Computed values

At the DFT-r2SCAN level, BaIn5Ni2 (Immm, no. 71) shows an In 5p orbital occupancy per atom of 2.2 and an occupied In 5p band center relative to the Fermi level of -3.02 eV.

According to DFT-r2SCAN, Rh4Sc2YZn (R-3m, no. 166) has a bare Drude plasma energy of 4.46 eV, a first (lowest) plasmon energy of 11.84 eV, a −ε′/ε″ (633 nm) of 0.21, a solar absorptance at zero transmittance of 42 %, a luminous transmittance of a 10 nm thick film of 36 % and an energy width ΔE of the hyperbolic window of 0.00 eV.

At the r²SCAN shifted to the HSE06 gap level, F8La2Ra (C2/m, no. 12) shows a n (λ = 589 nm, E at 30° to c) of 1.56, a refractive index at 589 nm for light polarized at 19° to a of 1.57 and a nb(589 nm) of 1.58.

At the DFT-r2SCAN level, Ti2ON2 (P1) shows a stiffness coefficient c44 of 111 GPa, a stiffness coefficient c55 of 112 GPa, a stiffness coefficient c66 of 114 GPa, a stiffness coefficient c14 of 1.7 GPa, a stiffness coefficient c15 of 0.1 GPa and a stiffness coefficient c16 of 0.9 GPa.

According to DFT-r2SCAN, B4Ru5Y2 (Fmmm, no. 69) has a mean Bader effective charge QB of Y of 1.76 e, a mean Bader effective charge QB of Ru of -0.46 e and a mean Bader effective charge QB of B of -0.31 e.

According to DFT-r2SCAN, GaMn2Pd4Sb (R-3m, no. 166) has a stiffness coefficient c11 of 209 GPa, a stiffness coefficient c12 of 117 GPa, a stiffness coefficient c13 of 93.6 GPa, a stiffness coefficient c33 of 206 GPa, a stiffness coefficient c44 of 23.3 GPa and a stiffness coefficient c14 of -29.7 GPa.

At the DFT-r2SCAN level, Al4BaZn3 (P4/mmm, no. 123) shows a perceptual lightness L* of 81, an a* value of 2, a b* of -5 and a CIE 1976 a,b chroma of 5.

At the GW (G0W0 from r²SCAN) level, AgCaO4V (Pnma, no. 62) shows a computed minimum direct band gap of 4.35 eV, a quasiparticle residue at the top of the valence band of 0.75, a quasi-particle pole strength at the conduction band bottom of 0.76, a computed band gap in the presence of spin-orbit coupling of 4.11 eV and a computed direct band gap with SOC of 4.32 eV.